Mg1 S1 Se1 Zn1(11-20) slab in No. 160, 6.0 Å thin film by vdW-DF-cx => ionization energy 5.92 eV
Sc2BiSbO8 in Cmmm, (010) surface, 10.4 Å film by r²SCAN+D3(BJ)-ATM => ionization energy 7.56 eV
alpha-PbO2 in Pbcn, (010) surface, 8.9 Å film by r²SCAN+rVV10 => ionization energy 7.66 eV
Li1 Nb1 O2(11-20) slab in No. 160, 7.2 Å thin film by HISS+SOC => ionization energy 3.57 eV
antifluorite Li2S(110) slab, 16.1 Å thin film by GGA-PBEsol => ionization energy 5.39 eV
Ge2 H3 Si10, two-dimensional crystal by GGA-PBEsol => ionization energy 4.44 eV
TlNbOBr4 in C2, sheet, 1 layer by SCAN+rVV10 => ionization energy 7.00 eV
Cu2 Hf1 Se3(110) slab in No. 12, 11.2 Å thin film by HSE => ionization energy 5.95 eV
Al1 Bi2 O6 Sc1(010) slab in No. 14, 5.6 Å thin film by GGA-PBEsol => ionization energy 5.39 eV
Cs2 I6 Po1(111) slab in No. 225, 6.8 Å thin film by TM => ionization energy 5.88 eV
Ca1 O8 V2 Zr1(100) slab in No. 119, 10.5 Å thin film by HISS+SOC => ionization energy 9.10 eV
Cd1 In1 S1 Sb1(11-20) slab in No. 160, 8.8 Å thin film by TM => ionization energy 5.15 eV
Na2 O3 Ti1(001) slab in No. 15, 7.5 Å thin film by GGA-PBEsol => ionization energy 5.04 eV
Br5 Fr4 Rb1(100) slab in No. 71, 10.2 Å thin film by GGA-PBEsol => ionization energy 5.34 eV
Ga1 O3 Sc1(10-10) slab in No. 194, 5.7 Å thin film by r²SCAN+rVV10 => ionization energy 6.01 eV
S1 Se1 W1 in No. 6, two-dimensional crystal, 4-layer by rVV10 (remark: doubtful) => ionization energy 5.16 eV
As5 B1 Ga2 In2(11-20) slab in No. 160, 6.0 Å thin film by GGA-PBEsol => ionization energy 4.66 eV
Al1 As5 B2 Ga2(010) slab in No. 8, 5.6 Å thin film by HSE => ionization energy 5.59 eV
Al1 In2 N1 P2(010) slab in No. 44, 3.9 Å thin film by r²SCAN+D3(BJ) => ionization energy 4.60 eV
CsCl-type CsH in Pm-3m, (110) surface, 15.8 Å film by vdW-DF-C09 => ionization energy 2.59 eV
ordered Cd0.5Zn0.5S(110) slab in No. 31, 3.4 Å thin film by r²SCAN => ionization energy 6.11 eV
KTaO3 in R-3, (11-20) surface, 8.1 Å film by GGA-PBEsol => ionization energy 6.56 eV
Re1 Se1 Te1, S replacing Se (S_Se) (site 1 of 2) in a sheet, substitution level 1/12 by HISS+SOC (remark: doubtful) => ionization energy 5.44 eV
Ge1 S4 Se4 Sn3 in No. 6, two-dimensional crystal, 2-layer by HSEsol => ionization energy 6.47 eV